Simulation summary

TM gives Sr4Al2InPbBi8 in Pmm2 (remark: doubtful: it includes the strain energy of another functional's geometry) an energy of mixing from Sr2AlInBi4 and Sr2AlPbBi4 in the Pmma structure of -2.013 meV/atom.